| formula | space group | theory | result |
|---|---|---|---|
| Sn6STe5 | P-3m1 | MACE-MPA-0 (machine-learned potential) | arithmetic mean of the Voigt and Reuss shear moduli 20.33 GPa; Young's modulus (Voigt–Reuss–Hill average) 52.14 GPa; C11 65.90 GPa; C12 23.86 GPa; C13 31.42 GPa; C33 54.46 GPa |
| LiZn2GaS4 | I-42m | SevenNet-l3i5 (machine-learned potential) | arithmetic mean of the Voigt and Reuss shear moduli 24.90 GPa; Young's modulus (Voigt–Reuss–Hill average) 65.08 GPa; C11 76.09 GPa; C12 44.34 GPa; C13 47.09 GPa; C33 76.91 GPa |
| Sc2SbSe | R3m | PET-MAD-S 1.6 (machine-learned potential) | arithmetic mean of the Voigt and Reuss shear moduli 41.56 GPa; Young's modulus (Voigt–Reuss–Hill average) 104.8 GPa; C11 122.9 GPa; C12 35.89 GPa; C13 52.44 GPa; C33 135.9 GPa |
| NaAlTe2 | I-42d | PET-MAD-S 1.6 (machine-learned potential) | arithmetic mean of the Voigt and Reuss shear moduli 7.95 GPa; Young's modulus (Voigt–Reuss–Hill average) 21.46 GPa; C11 48.52 GPa; C12 21.19 GPa; C13 22.03 GPa; C33 20.30 GPa |
| Al6NP2As3 | P3m1 | DFT (PBEsol) | arithmetic mean of the Voigt and Reuss shear moduli 24.15 GPa; Young's modulus (Voigt–Reuss–Hill average) 66.16 GPa; C11 109.3 GPa; C12 87.79 GPa; C13 48.18 GPa; C33 175.7 GPa |
| In4NP2Bi | Pmm2 | hybrid DFT (HSE06) | arithmetic mean of the Voigt and Reuss shear moduli 22.84 GPa; Young's modulus (Voigt–Reuss–Hill average) 61.41 GPa; Hill-averaged Poisson ratio 0.344; longitudinal acoustic velocity (polycrystalline average) 3.970 km/s; polycrystalline transverse sound velocity 1.934 km/s; elastic Debye temperature θ_D 220.4 K |
| ZrTiNb2N4 | Pmm2 | MACE-MPA-0 (machine-learned potential) | arithmetic mean of the Voigt and Reuss shear moduli 163.9 GPa; Young's modulus (Voigt–Reuss–Hill average) 413.1 GPa; Hill-averaged Poisson ratio 0.260; longitudinal acoustic velocity (polycrystalline average) 8.326 km/s; polycrystalline transverse sound velocity 4.740 km/s; elastic Debye temperature θ_D 708.8 K |
| ordered In0.25Ga0.75P0.5Sb0.5 | P-4m2 | DFT (PBEsol) | arithmetic mean of the Voigt and Reuss shear moduli 31.38 GPa; Young's modulus (Voigt–Reuss–Hill average) 80.30 GPa; C11 108.0 GPa; C12 29.25 GPa; C13 45.21 GPa; C33 91.18 GPa |
| Cs2AlBr5 | P4/mmm | DFT (PBEsol) | arithmetic mean of the Voigt and Reuss shear moduli 6.92 GPa; Young's modulus (Voigt–Reuss–Hill average) 17.26 GPa; C11 20.67 GPa; C12 1.45 GPa; C13 6.95 GPa |
| PbMg4Te2Se3 | Cm | PET-MAD-S 1.6 (machine-learned potential) | arithmetic mean of the Voigt and Reuss shear moduli 9.98 GPa; Young's modulus (Voigt–Reuss–Hill average) 27.29 GPa; Hill-averaged Poisson ratio 0.368; longitudinal acoustic velocity (polycrystalline average) 3.346 km/s; polycrystalline transverse sound velocity 1.530 km/s; elastic Debye temperature θ_D 163.3 K |
| ordered AlP0.25As0.5Sb0.25 | R3m | PET-OMAD-S (machine-learned potential) | arithmetic mean of the Voigt and Reuss shear moduli 33.27 GPa; Young's modulus (Voigt–Reuss–Hill average) 85.32 GPa; C11 112.9 GPa; C12 43.26 GPa; C13 36.48 GPa; C33 129.9 GPa |
| Tl5P3S3 | Pmm2 | PET-OMat-S (machine-learned potential) | arithmetic mean of the Voigt and Reuss shear moduli 12.70 GPa; Young's modulus (Voigt–Reuss–Hill average) 32.82 GPa; highest phonon frequency at q = 0 for the cell used in the calculation 301.6 cm-1; Hill-averaged Poisson ratio 0.292; longitudinal acoustic velocity (polycrystalline average) 2.661 km/s; polycrystalline transverse sound velocity 1.441 km/s |
| Cu2CdSiS4 | Pc | PET-OMat-S (machine-learned potential) | arithmetic mean of the Voigt and Reuss shear moduli 28.20 GPa; Young's modulus (Voigt–Reuss–Hill average) 74.68 GPa; Hill-averaged Poisson ratio 0.324; longitudinal acoustic velocity (polycrystalline average) 5.083 km/s; polycrystalline transverse sound velocity 2.593 km/s; elastic Debye temperature θ_D 320.9 K |
| Cs2FeF5 | P4/mmm | HISS | arithmetic mean of the Voigt and Reuss shear moduli 13.10 GPa; Young's modulus (Voigt–Reuss–Hill average) 33.19 GPa; highest phonon frequency at q = 0 for the cell used in the calculation 553.5 cm-1; maximum local spin moment 4.282 μ_B; Hill-averaged Poisson ratio 0.266; longitudinal acoustic velocity (polycrystalline average) 3.245 km/s |
| Ag3Mg2BiO6 | C2/m | MACE-MPA-0 (machine-learned potential) | arithmetic mean of the Voigt and Reuss shear moduli 31.40 GPa; Young's modulus (Voigt–Reuss–Hill average) 83.94 GPa; Hill-averaged Poisson ratio 0.336; longitudinal acoustic velocity (polycrystalline average) 4.389 km/s; polycrystalline transverse sound velocity 2.179 km/s; elastic Debye temperature θ_D 300.9 K |
| ordered Cd0.5Zn0.5S0.25Se0.75 | P3m1 | PET-OMAD-S (machine-learned potential) | arithmetic mean of the Voigt and Reuss shear moduli 19.99 GPa; Young's modulus (Voigt–Reuss–Hill average) 53.76 GPa; C11 82.93 GPa; C12 44.86 GPa; C13 39.14 GPa; C33 108.2 GPa |